formula, space group, system, method, remark, electron affinity [eV], measured
MgV3O7(110) slab, "Pnma, no. 62", "O-terminated, with V and 2 O beneath, from the bulk band edges", r2SCAN+U, -, 4.01, -
Y(SeO3)F(100) slab, "P21/m, no. 11", "F-terminated, with Se beneath, from the bulk band edges", DFT-HSE06, -, 2.62, -
Cs3NiF7(110) slab, "P4/mbm, no. 127", "terminated by half a plane of Cs2F2, with Cs beneath, from the bulk band edges", r2SCAN+U, -, 4.67, -
MgCd4O5, I-4, "(110) surface, ending in half a plane of O over Cd and O, from the bulk band edges", DFT-HSE06, -, 4.74, -
alpha-MnF4(211) slab, -, "F-terminated, with F and 3 F beneath, from the bulk band edges", r2SCAN+U, -, 7.68, -
ReOF4, C2/c, "(001) surface, ending in F (out of ReF2) over O, F, Re, 2 F, F, F, ReF (out of ReF2), F, O, O, F, ReF2, O, F, F, Re, F, 2 F, 2 F, F, Re, F, F, O, ReF2 and F, from the bulk band edges", r2SCAN+rVV10, -, 5.37, -
ordered Mg0.5Cd0.5GeAs2(001) slab, "I-4, no. 82", "terminated by half a plane of As, with CdGe beneath, from the bulk band edges", DFT-HSE06, -, 4.29, -
CaSi2B2O8(001) slab, "P-1, no. 2", "O-terminated, with 2 O beneath, from the bulk band edges", DFT-r2SCAN, -, 1.47, -
Ba4MnSn3O12, Im-3m, "(110) surface, ending in half a plane of O over Ba2Sn2O2, from the bulk band edges", DFT-HSE06, -, 4.84, -
Pr6N3S4Br, Pnma, "(102) surface, ending in S over 2 Pr, from the bulk band edges", DFT-r2SCAN, 4f levels left out, 3.05, -
Si2BAs(101) slab, "I-42d, no. 122", "Si-terminated, with As beneath, from the bulk band edges", DFT-HSE06, -, 4.30, -
patronite VS4(10-1) slab, "C2/c, no. 15", "terminated by S (out of 3 S), with 2 S (out of 3 S) and S beneath, from the bulk band edges", r2SCAN+rVV10, -, 3.92, -
La2Mn2O3Se2(101) slab, "I4/mmm, no. 139", "MnO-terminated, with La beneath, from the bulk band edges", DFT-HSE06, -, 1.26, -
ottemannite Sn2S3(100) slab, -, "terminated by Sn (out of SnS), with S (out of SnS), S, Sn (out of SnS), S (out of SnS) and SnS beneath, from the bulk band edges", DFT-HSE06, -, 3.72, "Sn2S3 (Pnma): electron affinity = 3.56 eV (single crystal, 300 K, XPS and IPES)"
Na3CoO3(001) slab, "P-1, no. 2", "Na-terminated, with O beneath, from the bulk band edges", r2SCAN+U, -, 2.36, -
Nb2P4O15(001) slab, "P21, no. 4", "O-terminated, with 2 O beneath, from the bulk band edges", DFT-r2SCAN, -, 4.89, -
BaMg2FeH8(0001) slab, "P-3m1, no. 164", "H-terminated, with Ba beneath, from the bulk band edges", DFT-HSE06, -, 1.64, -
MnTi2O4(101) slab, "I41/a, no. 88", "terminated by half a plane of Ti, with Mn beneath, from the bulk band edges", r2SCAN+U, -, 3.14, -
Sb2O(SO4)2(001) slab, "P41212, no. 92", "O-terminated, with SbO beneath, from the bulk band edges", DFT-HSE06, -, 2.08, -
ordered LiTa0.125Nb0.875O3(11-20) slab, "R3, no. 146", "terminated by half a plane of O, with half a plane of O and 2 O beneath, from the bulk band edges", DFT-r2SCAN, -, 4.46, -
Bi2NiTiO6(11-20) slab, "R3, no. 146", "O-terminated, with O and O beneath, from the bulk band edges", DFT-HSE06, -, 2.69, -
Cu3PSe3S(001) slab, "Cm, no. 8", "terminated by half a plane of Cu, with Se beneath, from the bulk band edges", DFT-HSE06, -, 4.00, -
BiF5(210) slab, "I4/m, no. 87", "terminated by 2 F (out of BiF5), with BiF3 (out of BiF5) and BiF5 beneath, from the bulk band edges", DFT-HSE06, -, 8.11, -
ordered SnTe0.2Se0.8(100) slab, "I4, no. 79", "Se-terminated, with Sn beneath, from the bulk band edges", r2SCAN+rVV10, -, 3.96, -
α-Y2TiO5(001) slab, -, "O-terminated, with Y beneath, from the bulk band edges", DFT-HSE06, -, 1.64, -
baddeleyite-type NbON(100) slab, -, "O-terminated, with Nb beneath, from the bulk band edges", DFT-HSE06, -, 5.02, -
cubic perovskite CsHgF3(100) slab, -, "CsF-terminated, with HgF2 beneath, from the bulk band edges", DFT-r2SCAN, -, 4.01, -
Ba3Al2S6, C2/c, "(11-1) surface, ending in BaS over S, from the bulk band edges", DFT-HSE06, -, 1.50, -
Na2LiGaAs2(110) slab, "Cmce, no. 64", "Na-terminated, with As and Ga beneath, from the bulk band edges", DFT-r2SCAN, -, 2.83, -
C40 CrSi2(10-10) slab, "P6222, no. 180", "terminated by half a plane of Cr, with 2 Si beneath, from the bulk band edges", DFT-r2SCAN, -, 3.47, -
Ba3Ta6Si4O26, P-62m, "(0001) surface, ending in Ba3O3 over 6 O, from the bulk band edges", DFT-HSE06, -, -0.24, -
BaBiO2Cl, Cmcm, "(010) surface, ending in Cl over Ba, from the bulk band edges", DFT-HSE06, -, 2.18, -